Computed values

Calculations on diffusion of W along the Cu(111)–β-Si3N4(0001) coincidence boundary (9:1 lattice match, 0° rotation, strains of -0.3% and -0.3% in Si3N4) with r²SCAN (remark: this method missed its lab check; an idealized interface) yield an Em(W_Cu–V_Cu) along [-101] of 1.48 eV and an Em(W_Cu–V_Cu) along [1-21] of 1.48 eV.